ordered Ge0.25Si0.75 (R-3), ε = +1% along [0001], all other strain components zero
functional: r2SCAN
computed band gap Eg: 0.00 eV

2H-GaAs
functional: LDA
computed band gap Eg: 0.45 eV
expt.: GaAs (sphalerite, F-43m): band gap = 1.43 eV (at Γ)

B2NP (P-4m2), -3% (110) biaxial strain
functional: RS-DDH
computed band gap Eg: 1.70 eV

ordered In0.5Al0.5P0.5As0.5 (Pmm2)
functional: TASK
computed band gap Eg: 1.89 eV

NbRh3 (Pm-3m), +1.5% (110) biaxial strain
functional: HSE12
computed band gap Eg: 0.00 eV

ordered MgSn0.5Ge0.5P2 (I-4)
functional: LDA
computed band gap Eg: 1.44 eV

KMgZnBO3Br2 (R3)
functional: HSE06
computed band gap Eg: 5.53 eV

Ti4CoIrAl4 (P-1)
functional: HSE06
computed band gap Eg: 0.00 eV

In2TiF6 (C2/m)
functional: r2SCAN
computed band gap Eg: 1.37 eV

NbOClBr2 (C2), uniaxial strain ε = -0.8% along [100]
functional: HSE06+D3(BJ)
computed band gap Eg: 3.19 eV

Mo2SSe2Te (Pm)
functional: HISS
computed band gap Eg: 1.40 eV

ZrTiRuN3 (P312)
functional: HISS
computed band gap Eg: 0.00 eV

2H-BaNiO3 (P63/mmc), -0.75% (10-10) biaxial strain
functional: TM
computed band gap Eg: 1.46 eV

tetragonal HfO2, at 7.5 GPa
functional: LDA
computed band gap Eg: 4.51 eV
expt.: HfO2 (phase not stated): band gap = 6.0 eV (gate dielectric)

Cs2NaAuO (P4/mmm)
functional: HSE06
computed band gap Eg: 1.71 eV

In6NP4As (R3), +2% biaxial strain in the (0001) plane
functional: HSE06
computed band gap Eg: 0.34 eV

HfTaCN (Pmma)
functional: r2SCAN
computed band gap Eg: 0.00 eV

InGaBAlSb4 (Pm)
functional: rev-vdW-DF2
computed band gap Eg: 0.00 eV

GePb3C3Sn (Cm)
functional: HSE06
computed band gap Eg: 0.00 eV

ordered ZrS0.5Te1.5 (Cm)
functional: LAK
computed band gap Eg: 0.00 eV

GeTe2 (I4/mcm)
functional: sX-LDA
computed band gap Eg: 0.00 eV
expt.: GeTe2 (cubic): optical gap = 0.7 eV (film, annealed at 200 °C, crystallised, some Te-Te bonds, Tauc plot)

Zn6Se2TeS3 (P1)
functional: HSE06
computed band gap Eg: 2.56 eV

Li4CaN2 (R-3m)
functional: r2SCAN
computed band gap Eg: 0.00 eV

B3As2Sb (I-4m2), -2% (001) biaxial strain
functional: DD-RSH-CAM
computed band gap Eg: 1.18 eV